Computed values

formula	symmetry	method	result
intermetallic NiPd₄ZnGa₂	P4/mmm	r2SCAN	bare plasma frequency ωpl 5.57 eV; rms Fermi velocity ⟨v_F²⟩^(1/2) 6.30 ×10⁵ m/s; electrical resistivity times electron MFP 10.5 ×10⁻¹⁶ Ω m²; smallest principal plasma frequency 4.56 eV; highest plasma frequency ωp in any direction 6.01 eV; resistivity scaling figure of merit ρλ for the best axis 8.86 ×10⁻¹⁶ Ω m²
intermetallic Ni₂Pt₃Ag	P-3m1	r2SCAN	σ_abs/V for a small spherical nanoparticle in water at λ = 400–700 nm 17 μm²/μm³; σ_abs/V for a small spherical nanoparticle in water at λ = 700–1350 nm 3.2 μm²/μm³